## PtSr₄ in P2/m, no. 10
GAM results
volume: 46.4 Å³/atom

## ScNiAs in F-43m
LDA results
formation energy: -1.10 eV/atom

## ordered Pb₂TeBr₀.₅Cl₁.₅ in Cm, no. 8
MS-B86bl results
mean electron effective mass: 0.25 m_e

## Zn₂MgSe₃ in P6₃mc, no. 186
r2SCAN results
hole mass (harmonic mean over directions): 0.392 m_e

## Al₂FeMn in P4/mmm, no. 123, ε_biax = +1% in the (100) plane
r2SCAN results
remark: without LO-TO splitting
highest zone-center phonon frequency: 328 cm-1

## HgInPSe in R3m
PET-MAD-S 1.6 (machine-learned potential) results
elastic constant C44: 19.01 GPa
Poisson's ratio (Hill average): 0.327
longitudinal speed of sound in a polycrystal: 3.665 km/s
transverse speed of sound in a polycrystal: 1.857 km/s
elastic Debye temperature: 205.7 K

## L12 PtAu3 in Pm-3m
LDA results
lowest optical phonon at the zone centre (negative if imaginary): 98.36 cm⁻¹

## orthorhombic BeSiN2 in Pna21, -0.8% biaxial strain in the (001) plane
DD-RSH-CAM results
calculated smallest direct gap: 7.780 eV

## FeAl in Imma
r2SCAN+SOC results
net magnetic moment: 1.09 μB/atom

## TaSi₃Ge₄ in Pm, no. 6
HSE06 results
formation energy: 0.41 eV/atom

## MoTiSe2Te2 in P2/m
rVV10 results
volume: 24.5 Å³/atom

## LiTiCu4 in F-43m
LDA results
remark: doubtful: it includes the strain energy of another functional's geometry
formation energy: 0.00 eV/atom

## NiRhSc₂ in P4/mmm, no. 123
HSE06 results
formation energy: -0.88 eV/atom

## Cu₃CdPd₂ in P4/mmm, no. 123
HSE06 results
volume: 14.3 Å³/atom

## Ru₅Nb in P6̄2m, no. 189
WC results
volume: 14.1 Å³/atom

## WTi₄C₄ in I4/m, no. 87
GFN1-xTB (tight binding) results
volume: 10.4 Å³/atom